Relaxed structures from a DFT study of the etch step (*N)3SiF + H(g) → (*N)2SiHF + *N• (H• breaking the Si-N back bond, from the Si side) on amorphous Si3N4 with 4.3 F and 4.3 NH per nm²

They can include metastable forms, forms that only their symmetry keeps from distorting, and reference structures, such as a clean host or a free molecule. Many lattices were held, and may come from another functional. Learned potentials proposed many of the starting structures, and made any amorphous part.

A slab (5 F, 19 H, 41 N and 31 Si atoms, net moment 1 μB), relaxed in r2SCAN+rVV10 with the first 39 atoms held:
96
Lattice="10.7284 0 0 0.5929 10.8538 0 0 0 22.5" pbc="T T F"
H 2.188 4.547 6
H 5.754 2.33 6.18
H 10.494 4.261 6.169
H 3.997 7.335 6.398
H 6.981 8.052 6.418
H 3.483 2.948 6.589
H 6.258 10.457 6.727
H 5.228 4.859 6.786
Si 1.007 4.577 6.898
H 1.956 8.568 7.009
H 10.335 1.802 7.179
N 3.734 6.919 7.282
Si 5.192 1.868 7.478
N 3.711 2.662 7.536
N 8.811 6.255 7.483
H 2.967 10.382 7.474
N 5.474 0.144 7.553
H 8.732 0.884 7.606
H 11.187 8.916 7.608
N 0.959 6.191 7.706
Si 7.428 7.49 7.714
N 8.138 0.096 7.828
Si 4.791 5.75 7.882
Si 2.231 7.385 7.867
N 10.335 8.554 8.019
N 1.193 3.546 8.275
Si 10.277 6.88 8.401
N 3.258 10.443 8.433
Si 10.619 2.415 8.501
N 6.178 6.616 8.522
Si 6.697 0.455 8.707
N 6.376 2.136 8.839
Si 2.889 3.427 8.774
Si 9.291 9.658 8.783
Si 8.696 4.95 8.914
N 7.897 8.588 8.904
N 9.094 3.269 8.985
N 3.942 4.813 9.137
N 2.371 7.853 9.543
Si 2.267 0.798 9.619
N 0.543 1.138 9.561
Si 3.483 9.262 9.636
Si 7.494 3.035 9.816
N 9.793 5.961 9.792
N 7.268 4.741 9.881
N 3.086 2.268 10.002
N 4.98 8.638 10.025
Si 6.639 8.918 10.038
Si 6.42 6.199 10.211
N 7.105 10.532 10.349
N 9.644 10.507 10.312
Si 3.925 5.095 10.827
N 3.425 10.563 10.811
Si 10.523 0.254 10.891
Si 1.958 7.068 11.109
N 7.055 7.58 11.072
N 5.008 6.292 11.238
N 2.298 5.338 11.28
N 7.785 2.457 11.419
Si 10.017 5.75 11.46
Si 8.427 10.316 11.518
Si 3.657 2.457 11.632
N 4.646 3.803 11.642
Si 4.689 7.944 11.635
N 0.96 9.678 11.62
N 11.1 7.05 11.745
N 10.496 4.109 11.828
N 3.027 7.997 12.145
N 4.748 1.269 12.217
Si 9.422 2.744 12.23
N 10.476 1.356 12.253
Si 1.429 4.242 12.343
Si 4.375 10.708 12.268
Si 10.639 8.562 12.434
N 8.961 8.849 12.37
Si 6.465 1.742 12.484
N 8.705 6.018 12.534
Si 7.921 7.507 12.507
N 2.206 2.707 12.564
H 4.989 4.09 12.554
N 5.267 9.273 12.613
N 7.348 0.357 12.881
Si 2.132 9.364 12.857
Si 1.268 1.399 13.21
H 8.634 5.401 13.333
N 2.926 10.844 13.313
H 5.586 9.143 13.565
F 6.318 2.766 13.695
F 8.975 3.037 13.732
H 7.596 0.027 13.804
F 1.402 4.937 13.781
F 7.031 7.564 13.835
N 0.862 8.779 13.878
H 0.96 8.097 14.617
F 0.796 1.786 14.668
H 10.085 10.396 14.86

A slab (5 F, 19 H, 41 N and 31 Si atoms, net moment 1 μB), relaxed in r2SCAN+rVV10 with the first 39 atoms held:
96
Lattice="10.7284 0 0 0.5929 10.8538 0 0 0 22.5" pbc="T T F"
H 2.188 4.547 6
H 5.754 2.33 6.18
H 10.494 4.261 6.169
H 3.997 7.335 6.398
H 6.981 8.052 6.418
H 3.483 2.948 6.589
H 6.258 10.457 6.727
H 5.228 4.859 6.786
Si 1.007 4.577 6.898
H 1.956 8.568 7.009
H 10.335 1.802 7.179
N 3.734 6.919 7.282
Si 5.192 1.868 7.478
N 3.711 2.662 7.536
N 8.811 6.255 7.483
H 2.967 10.382 7.474
N 5.474 0.144 7.553
H 8.732 0.884 7.606
H 11.187 8.916 7.608
N 0.959 6.191 7.706
Si 7.428 7.49 7.714
N 8.138 0.096 7.828
Si 4.791 5.75 7.882
Si 2.231 7.385 7.867
N 10.335 8.554 8.019
N 1.193 3.546 8.275
Si 10.277 6.88 8.401
N 3.258 10.443 8.433
Si 10.619 2.415 8.501
N 6.178 6.616 8.522
Si 6.697 0.455 8.707
N 6.376 2.136 8.839
Si 2.889 3.427 8.774
Si 9.291 9.658 8.783
Si 8.696 4.95 8.914
N 7.897 8.588 8.904
N 9.094 3.269 8.985
N 3.942 4.813 9.137
N 2.371 7.853 9.543
Si 2.282 0.792 9.64
N 0.558 1.142 9.566
Si 3.495 9.257 9.637
Si 7.46 3.057 9.807
N 9.802 5.967 9.794
N 7.265 4.755 9.854
N 3.077 2.275 10.011
N 4.999 8.64 10.02
Si 6.661 8.912 10.049
Si 6.431 6.207 10.207
N 9.671 10.434 10.299
N 7.124 10.531 10.352
Si 3.932 5.091 10.835
N 3.444 10.555 10.828
Si 10.5 0.29 10.876
Si 1.982 7.076 11.139
N 7.11 7.561 11.056
N 5.017 6.296 11.232
N 2.312 5.331 11.341
N 7.669 2.574 11.435
Si 10.059 5.792 11.459
Si 8.454 10.321 11.516
Si 3.694 2.449 11.619
N 4.685 3.797 11.616
Si 4.696 7.94 11.625
N 0.389 7.119 11.747
N 10.513 4.14 11.837
N 0.963 9.821 11.761
N 10.268 1.509 12.026
N 3.042 8.04 12.15
N 4.798 1.256 12.171
Si 9.3 2.874 12.195
Si 4.486 10.661 12.234
Si 1.443 4.175 12.391
N 8.975 8.876 12.424
Si 6.468 1.783 12.492
H 5.01 4.086 12.535
N 8.742 6.029 12.537
Si 7.945 7.513 12.512
Si 10.672 8.617 12.504
N 2.299 2.671 12.636
N 5.4 9.228 12.561
N 7.451 0.442 12.861
Si 2.188 9.432 12.929
H 8.742 5.465 13.378
N 3.206 10.739 13.438
H 5.537 9.083 13.557
F 8.916 3.129 13.722
F 6.272 2.735 13.754
F 1.38 4.848 13.843
F 7.062 7.533 13.847
H 8.094 10.84 13.762
Si 2.102 1.485 13.924
N 0.926 8.796 13.933
H 0.762 1.499 14.511
H 1.048 8.083 14.64
F 3.137 1.914 15.061

A slab (5 F, 19 H, 41 N and 31 Si atoms, net moment 1 μB), relaxed in r2SCAN+rVV10 with the first 39 atoms held:
96
Lattice="10.7284 0 0 0.5929 10.8538 0 0 0 22.5" pbc="T T F"
H 2.188 4.547 6
H 5.754 2.33 6.18
H 10.494 4.261 6.169
H 3.997 7.335 6.398
H 6.981 8.052 6.418
H 3.483 2.948 6.589
H 6.258 10.457 6.727
H 5.228 4.859 6.786
Si 1.007 4.577 6.898
H 1.956 8.568 7.009
H 10.335 1.802 7.179
N 3.734 6.919 7.282
Si 5.192 1.868 7.478
N 3.711 2.662 7.536
N 8.811 6.255 7.483
H 2.967 10.382 7.474
N 5.474 0.144 7.553
H 8.732 0.884 7.606
H 11.187 8.916 7.608
N 0.959 6.191 7.706
Si 7.428 7.49 7.714
N 8.138 0.096 7.828
Si 4.791 5.75 7.882
Si 2.231 7.385 7.867
N 10.335 8.554 8.019
N 1.193 3.546 8.275
Si 10.277 6.88 8.401
N 3.258 10.443 8.433
Si 10.619 2.415 8.501
N 6.178 6.616 8.522
Si 6.697 0.455 8.707
N 6.376 2.136 8.839
Si 2.889 3.427 8.774
Si 9.291 9.658 8.783
Si 8.696 4.95 8.914
N 7.897 8.588 8.904
N 9.094 3.269 8.985
N 3.942 4.813 9.137
N 2.371 7.853 9.543
Si 2.28 0.791 9.639
N 0.558 1.138 9.56
Si 3.495 9.256 9.636
Si 7.46 3.058 9.808
N 9.803 5.966 9.795
N 7.265 4.755 9.853
N 3.073 2.275 10.011
N 5 8.64 10.019
Si 6.662 8.912 10.049
Si 6.432 6.208 10.207
N 9.672 10.426 10.299
N 7.125 10.532 10.354
Si 3.932 5.092 10.834
N 3.444 10.555 10.828
Si 10.499 0.29 10.872
Si 1.984 7.078 11.141
N 7.112 7.561 11.056
N 5.018 6.296 11.233
N 2.314 5.332 11.347
N 7.665 2.581 11.438
Si 10.06 5.795 11.46
Si 8.456 10.319 11.517
Si 3.694 2.451 11.616
N 4.689 3.797 11.608
Si 4.696 7.94 11.624
N 0.39 7.122 11.746
N 10.516 4.145 11.846
N 0.964 9.828 11.768
N 10.264 1.519 12.001
N 4.796 1.258 12.178
Si 9.302 2.878 12.201
N 3.044 8.045 12.151
Si 4.489 10.658 12.231
Si 1.444 4.176 12.399
N 8.977 8.876 12.427
Si 6.471 1.783 12.491
H 5.021 4.086 12.525
N 8.743 6.03 12.537
Si 7.947 7.514 12.513
Si 10.675 8.619 12.507
N 2.308 2.675 12.645
N 5.405 9.227 12.556
N 7.449 0.44 12.859
Si 2.188 9.439 12.935
H 8.747 5.467 13.379
N 3.217 10.74 13.446
H 5.545 9.083 13.552
F 8.907 3.129 13.724
H 7.53 0.002 13.766
F 6.266 2.726 13.761
F 7.062 7.533 13.847
F 1.393 4.851 13.851
N 0.93 8.792 13.935
Si 2.203 1.502 13.956
F 0.756 1.525 14.599
H 1.054 8.076 14.638
H 3.149 1.894 15.012
